According to RPBE, [11̄00]-tilt (112̄9) symmetric grain boundary in hexagonal close-packed ruthenium (remark: the same calculation in r2SCAN missed its lab check) has a specific grain boundary energy of 1.956 J/m^2. At the DFT-HSE06 level, the Σ21 (4-21)[11-2] symmetric tilt grain boundary in diamond-cubic Ge (remark: not checked against measurements) shows a specific grain boundary energy of 0.643 J/m^2. According to RPBE, the Σ3 (44-5)/(-2-27)[1-10] asymmetric tilt grain boundary in CsCl-type RhAl (remark: not checked against measurements) has a specific grain boundary energy of 0.889 J/m^2. At the RPA level, the Σ19 (331)[1-10] symmetric tilt grain boundary in rock-salt MgO (remark: not checked against measurements; a coarse k-mesh) shows a specific grain boundary energy of 2.346 J/m^2. According to RPBE, a twin boundary along (413) in the β phase of tin (remark: the same calculation in r2SCAN missed its lab check; a lower structure may exist; may depend on the cell's size; sensitive to the k-points) has a specific grain boundary energy of 0.141 J/m^2. According to RPBE, the (415̄4) twin grain boundary in WC-structure MoP (remark: not checked against measurements) has a specific grain boundary energy of 1.636 J/m^2. At the DFT-PBEsol level, the asymmetric 21.8° grain boundary (1 -5 3)/(1 -17 5) (Σ21) in fcc Cu (remark: not checked against measurements) shows an interfacial energy of the grain boundary of 0.82 J/m^2. According to DFT-PBEsol, the asymmetrical (1̄ 1 0)/(0 0 1̄) tilt grain boundary formed by a 90.0° relative rotation around [110] in the CsCl-type phase of RuAl (remark: not checked against measurements) has an interfacial energy of the grain boundary of 1.57 J/m^2. According to RPBE, the Σ99 (7 7 10)[1-10] symmetric tilt grain boundary in bcc Ta (remark: the same calculation in r2SCAN missed its lab check; may depend on the cell's size) has a specific grain boundary energy of 1.202 J/m^2. At the RPBE level, a twin boundary on the (415̄1) plane of WC-structure WC (remark: not checked against measurements) shows a specific grain boundary energy of 3.580 J/m^2. According to DFT-PBEsol, the Σ67 (337)[1-10] symmetric tilt grain boundary in rock-salt ZrN (remark: not checked against measurements; a lower structure may exist; may depend on the cell's size) has a specific grain boundary energy of 2.616 J/m^2. According to DFT-r2SCAN, the asymmetric 40.5° grain boundary (5 -14 3)/(-5 -13 6) (Σ23) in fcc Ag (remark: not checked against measurements) has an interfacial energy of the grain boundary of 0.6 J/m^2. At the DFT-PBEsol level, the Σ51 (772)[1-10] symmetric tilt grain boundary in bcc Mo (remark: the same calculation in r2SCAN missed its lab check) shows a specific grain boundary energy of 1.990 J/m^2. At the DFT-HSE06 level, the (210) twin boundary in monoclinic HfO2 (remark: not checked against measurements; a lower structure may exist) shows a specific grain boundary energy of 1.634 J/m^2. At the DFT-r2SCAN level, the (33-64) twin boundary in WC-type TaN (remark: not checked against measurements; a lower structure may exist) shows a specific grain boundary energy of 3.596 J/m^2 and a boundary excess volume Vxs per unit area of 1.04 Å. At the RPA level, the (100) twin boundary in β-Ga2O3 (remark: not checked against measurements; a coarse k-mesh) shows a specific grain boundary energy of 0.011 J/m^2.